Computed values

According to r2SCAN+rVV10, Na<sub>3</sub>Sn<sub>2</sub>Bi (P4/mmm, no. 123) has an energy of formation of -0.26 eV/atom.

At the r2SCAN level, Mn<sub>2</sub>AlH (I-4m2, no. 119) shows an energy of formation of -0.16 eV/atom.